Computed values

At the HSE06 (relaxed in HSE06) level, interstitial O in amorphous InGaZnO4 (cooled at 3 K/ps) (at a site where it rests at charge 0 as a peroxide ion, with O bonded to Ga at 1.98 Å, In at 2.39 Å, In at 2.48 Å, and O bonded to Zn at 2.09 Å, Zn at 2.12 Å, Ga at 2.13 Å) (remark: a learned potential made the glass; not checked against measurements, and a related check on crystals missed; the RPA puts such levels lower in energy; one site in one model; includes a lasting rearrangement of the glass) shows a (0/2-) level's depth below the conduction band minimum of 0.79 eV.
According to r2SCAN, F on O's site in amorphous In-Zn oxide (In:Zn = 1:1) (at an O site originally bonded to Zn at 1.96 Å, In at 2.09 Å, In at 2.14 Å, Zn at 2.22 Å) (remark: a learned potential made the glass; not checked against measurements; one site in one model; in a larger cell the conduction band may take its electrons; includes a lasting rearrangement of the glass) has a (+/-) level's depth below the conduction band minimum of -1.43 eV.
At the HISS level, nitrogen substituting for oxygen in amorphous gallium zinc oxide with Ga:Zn = 2:1 (at an O site originally bonded to Ga at 1.84 Å, Ga at 1.86 Å, Ga at 1.89 Å) (remark: a learned potential made the glass; not checked against measurements, and a related check on crystals missed; one site in one model) shows a (+/-) level's depth below the conduction band minimum of 1.61 eV and a (+/-) level relative to the valence band maximum of 2.19 eV.
According to HSE06, N on O's site in amorphous In-Ga-Zn oxide (In:Ga:Zn = 10:1:1) (at an O site originally bonded to In at 2.09 Å, In at 2.15 Å, In at 2.26 Å, In at 2.42 Å) (remark: a learned potential made the glass; not checked against measurements, and a related check on crystals missed; a single hole may be bound too weakly; one site in one model; includes a lasting rearrangement of the glass) has a (+/0) level's depth below the conduction band minimum of 0.13 eV and a (+/0) level relative to the valence band maximum of 1.90 eV.
According to r2SCAN, the O-site F dopant in amorphous InGaZnO (In/Ga/Zn = 1/1/2) (at an O site originally bonded to Ga at 1.84 Å, Ga at 1.88 Å, Zn at 1.97 Å) (remark: a learned potential made the glass; not checked against measurements; one site in one model; in a larger cell the conduction band may take its electrons; includes a lasting rearrangement of the glass) has a (+/-) level's depth below the conduction band minimum of -0.98 eV.
According to r2SCAN, F on O's site in amorphous In-Ga-Zn oxide (In:Ga:Zn = 3:1:2) (at an O site originally bonded to Zn at 1.93 Å, Zn at 1.94 Å, In at 2.05 Å) (remark: a learned potential made the glass; not checked against measurements; one site in one model; in a larger cell the conduction band may take its electrons) has a (+/-) level's depth below the conduction band minimum of -1.03 eV.
According to HSE06, O interstitial in amorphous In-Ga-O (In:Ga = 3:1) (at a site where it rests at charge 0 as a peroxide ion, with O bonded to Ga at 1.90 Å, In at 2.24 Å, In at 2.45 Å, and O bonded to In at 2.18 Å, In at 2.28 Å) (remark: a learned potential made the glass; not checked against measurements, and a related check on crystals missed; the RPA puts such levels lower in energy; one site in one model) has a (0/2-) level's depth below the conduction band minimum of 0.55 eV.
According to r²SCAN+rVV10+SOC, Sn_B next to an adsorbed H atom in freestanding single-layer h-BN (remark: the conduction band edge is a weakly bound state; such values missed their lab check) has a (0/-) level's depth below the conduction band minimum of 0.90 eV.
According to HSE06 (relaxed in HSE06), the O-site Cl dopant in amorphous InGaZnO (In/Ga/Zn = 1/3/6) (at an O site originally bonded to In at 2.12 Å, Zn at 2.15 Å, In at 2.29 Å, In at 2.41 Å) (remark: a learned potential made the glass; not checked against measurements; one site in one model; includes a lasting rearrangement of the glass) has a (+/-) level's depth below the conduction band minimum of 0.19 eV.
At the DD-PBE0 level, the O-site F dopant in amorphous InGaZnO (In/Ga/Zn = 3/1/1) (mean over sites) (remark: a learned potential made the glass; not checked against measurements; some sites trap no further electrons; some of its traps are shallow in r2SCAN, and may ionise in a larger cell) shows a (+/-) level's depth below the conduction band minimum of -0.74 eV.
According to DD-PBE0, the O-site N dopant in amorphous InGaZnO (In/Ga/Zn = 2/1/3) (at an O site originally bonded to Zn at 1.88 Å, Zn at 1.92 Å, In at 2.04 Å) (remark: a learned potential made the glass; not checked against measurements, and a related check on crystals missed; a single hole may be bound too weakly; one site in one model) has a (0/-) level's depth below the conduction band minimum of 0.48 eV and a (0/-) level relative to the valence band maximum of 2.57 eV.
At the HSE06 (relaxed in HSE06) level, the O-site N dopant in amorphous InGaZnO (In/Ga/Zn = 2/3/1) (at an O site originally bonded to Ga at 1.86 Å, Ga at 2.06 Å, In at 2.20 Å, In at 2.23 Å) (remark: a learned potential made the glass; not checked against measurements, and a related check on crystals missed; one site in one model) shows a (+/0) level's depth below the conduction band minimum of 0.95 eV and a (+/0) level relative to the valence band maximum of 1.95 eV.
According to DD-PBE0, the O-site N dopant in amorphous InGaZnO (In/Ga/Zn = 1/3/2) (at an O site originally bonded to Ga at 1.82 Å, Zn at 1.99 Å, Zn at 2.00 Å, Zn at 2.02 Å) (remark: a learned potential made the glass; not checked against measurements, and a related check on crystals missed; one site in one model) has a (+/-) level's depth below the conduction band minimum of 1.72 eV and a (+/-) level relative to the valence band maximum of 2.19 eV.
At the DD-PBE0 level, Cl on O's site in amorphous Ga2O3 (at an O site originally bonded to Ga at 1.86 Å, Ga at 1.94 Å, Ga at 2.05 Å, Ga at 2.08 Å) (remark: a learned potential made the glass; not checked against measurements; one site in one model; the ion has left its site, so it's more like an interstitial near a neutral vacancy; includes a lasting rearrangement of the glass; a lower form of another sort isn't counted) shows a (+/-) level's depth below the conduction band minimum of 0.57 eV.
At the HSE06 (relaxed in HSE06) level, molecular O2 trapped interstitially in an amorphous In/Ga/Zn oxide, In:Ga:Zn = 1:2:1 (at a site beside a void where it rests at charge 0 as a triplet O2 molecule, with O bonded to no metal, and O bonded to no metal) (remark: a learned potential made the glass; not checked against measurements, and a related check on crystals missed; one site in one model; includes a lasting rearrangement of the glass) shows a (0/2-) level's depth below the conduction band minimum of 0.90 eV and a (-/2-) level's depth below the conduction band minimum of 1.00 eV.
According to r2SCAN, O-site vacancy in 5:1 In:Zn amorphous oxide (cation atomic ratio) (174-atom sample no. 3) (remark: a learned potential made the glass; not checked against measurements; the RPA puts such levels lower in energy; corrected for the glass's own relaxation) has an energy of the conduction band minimum relative to the (+2/0) transition level, between each charge state's most favourable site of -0.79 eV.
At the HSE06 level, oxygen interstitial (O_i) in a-In-Ga-Zn-O with In:Ga:Zn = 2:1:2 (at a site where it rests at charge 0 as a peroxide ion, with O bonded to Ga at 2.05 Å, In at 2.24 Å, and O bonded to Ga at 1.91 Å, In at 2.21 Å) (remark: a learned potential made the glass; not checked against measurements, and a related check on crystals missed; a single hole may be bound too weakly; one site in one model) shows a (0/-) level's depth below the conduction band minimum of 0.48 eV, a (-/2-) level's depth below the conduction band minimum of 0.93 eV, a (0/-) level relative to the valence band maximum of 1.90 eV and a (-/2-) level relative to the valence band maximum of 1.46 eV.
At the DD-PBE0 level, nitrogen substituting for oxygen in amorphous indium gallium oxide with In:Ga = 2:1 (mean over sites) (remark: a learned potential made the glass; not checked against measurements, and a related check on crystals missed) shows a (+/-) level's depth below the conduction band minimum of 0.87 eV and a (+/-) level relative to the valence band maximum of 2.36 eV.
According to HSE06, fluorine substituting for oxygen in amorphous gallium zinc oxide with Ga:Zn = 1:5 (at an O site originally bonded to Zn at 1.88 Å, Zn at 1.90 Å, Ga at 1.98 Å) (remark: a learned potential made the glass; not checked against measurements; one site in one model) has a (+/-) level's depth below the conduction band minimum of -0.89 eV.
At the HSE06 (relaxed in HSE06) level, the O-site F dopant in amorphous InGaZnO (In/Ga/Zn = 3/2/1) (at an O site originally bonded to Ga at 1.82 Å, Zn at 1.88 Å, In at 2.14 Å) (remark: a learned potential made the glass; not checked against measurements; one site in one model) shows a (+/-) level's depth below the conduction band minimum of -0.82 eV.